DFT results

- BaCa2MgSi2O8 (space group P-3): r²SCAN average phonon frequency of the Ba atoms 103 1/cm, average phonon frequency of the Ca atoms 211 1/cm, average phonon frequency of the Mg atoms 338 1/cm, average phonon frequency of the Si atoms 595 1/cm, average phonon frequency of the O atoms 457 1/cm
- TbBi2O4Br (space group P4/mmm): r²SCAN average phonon frequency of the Tb atoms 130 1/cm, average phonon frequency of the Bi atoms 114 1/cm, average phonon frequency of the O atoms 392 1/cm, average phonon frequency of the Br atoms 83 1/cm
- BaCaFeF7 (space group P2/c): r²SCAN+U average phonon frequency of the Ba atoms 91 1/cm, average phonon frequency of the Ca atoms 227 1/cm, average phonon frequency of the Fe atoms 286 1/cm, average phonon frequency of the F atoms 272 1/cm
- CsFeF3 (space group C2/c): r²SCAN+U average phonon frequency of the Cs atoms 77 1/cm, average phonon frequency of the Fe atoms 207 1/cm, average phonon frequency of the F atoms 239 1/cm
- Pd2NbAl (space group P4/mmm): r²SCAN average phonon frequency of the Pd atoms 137 1/cm, average phonon frequency of the Nb atoms 155 1/cm, average phonon frequency of the Al atoms 289 1/cm
- 27R-carborundum: r²SCAN average phonon frequency of the Si atoms 469 1/cm, average phonon frequency of the C atoms 735 1/cm
- ordered Hf0.5Zr0.5RhSb (space group R3m): r²SCAN average phonon frequency of the Hf atoms 128 1/cm, average phonon frequency of the Zr atoms 182 1/cm, average phonon frequency of the Rh atoms 169 1/cm, average phonon frequency of the Sb atoms 153 1/cm
- Sr7Bi3O2 (space group I4/mmm): r²SCAN+rVV10 average phonon frequency of the Sr atoms 108 1/cm, average phonon frequency of the Bi atoms 68 1/cm, average phonon frequency of the O atoms 285 1/cm
- Ag3TaS4 (space group Pmn2_1): r²SCAN average phonon frequency of the Ag atoms 66 1/cm, average phonon frequency of the Ta atoms 140 1/cm, average phonon frequency of the S atoms 251 1/cm
- MnOF (space group C2/m): r²SCAN+U average phonon frequency of the Mn atoms 280 1/cm, average phonon frequency of the O atoms 462 1/cm, average phonon frequency of the F atoms 289 1/cm
- Mg14CoMnO16 (space group P4/mmm): r²SCAN+U average phonon frequency of the Mg atoms 344 1/cm, average phonon frequency of the Co atoms 224 1/cm, average phonon frequency of the Mn atoms 227 1/cm, average phonon frequency of the O atoms 439 1/cm
- BPS4 (boron thiophosphate) (space group I222): r²SCAN+rVV10 average phonon frequency of the B atoms 593 1/cm, average phonon frequency of the P atoms 415 1/cm, average phonon frequency of the S atoms 265 1/cm
- ScSb3S6 (space group P2_1/m): r²SCAN+rVV10 average phonon frequency of the Sc atoms 183 1/cm, average phonon frequency of the Sb atoms 109 1/cm, average phonon frequency of the S atoms 224 1/cm
- Pt2In14Ga3O8F15 (space group R-3): r²SCAN average phonon frequency of the Pt atoms 150 1/cm, average phonon frequency of the In atoms 131 1/cm, average phonon frequency of the Ga atoms 251 1/cm, average phonon frequency of the O atoms 424 1/cm, average phonon frequency of the F atoms 261 1/cm
- ordered MoTe0.5Se1.5 (space group P3m1): r²SCAN+rVV10 average phonon frequency of the Mo atoms 223 1/cm, average phonon frequency of the Te atoms 144 1/cm, average phonon frequency of the Se atoms 186 1/cm
- Pd2Te3 (space group P-3m1): r²SCAN+rVV10 average phonon frequency of the Pd atoms 124 1/cm, average phonon frequency of the Te atoms 103 1/cm